- Mg3Al2Si3O12 (Ia-3d): r²SCAN+D3 (remark: the highest polar mode's) TO(Γ) frequency 986 cm-1
- rock-salt NbC (Fm-3m, #225): revPBE+D3 TO(Γ) frequency 556 cm-1 [experiment: zone-centre TO phonon 17 THz (zone-centre optical mode, TO and LO not distinguished)]
- zinc-blende ZnS (F-43m, #216): RPBE TO(Γ) frequency 246 cm-1 [experiment: zone-centre TO phonon 272 cm⁻¹ (zincblende, Raman scattering)]
- zinc-blende AlAs (F-43m): B3LYP TO(Γ) frequency 351 cm-1 [experiment: zone-centre TO phonon 361.7 cm⁻¹ (cubic, 298 K, Raman scattering)]
- cubic BaF2 (Fm-3m, #225): r²SCAN+D3 TO(Γ) frequency 189 cm-1 [experiment: zone-centre TO phonon 184 cm⁻¹ (fluorite, 298 K)]
- anosovite-type Ta3N5: RPBE (remark: the highest polar mode's) TO(Γ) frequency 808 cm-1
- tetragonal KHF2: PBEsol (remark: the highest polar mode's) TO(Γ) frequency 1572 cm-1
- tetragonal AgGaS2: r²SCAN0 (remark: the highest polar mode's) TO(Γ) frequency 375 cm-1
- Nd2Zr2O7 (Fd-3m): HSE06+D3 (remark: the highest polar mode's) TO(Γ) frequency 518 cm-1
- trigonal Cs2HfF6 (P-3m1, #164): revPBE+D3 (remark: the highest polar mode's) TO(Γ) frequency 441 cm-1
- cubic KI (Fm-3m, #225): PET-MAD, harmonic, on a structure that the potential relaxed and DFT didn't TO(Γ) frequency 102 cm-1 [experiment: zone-centre TO phonon 102 cm⁻¹ (NaCl type)]
- perovskite KCoF3 (Pm-3m): PBE (remark: the highest polar mode's) TO(Γ) frequency 378 cm-1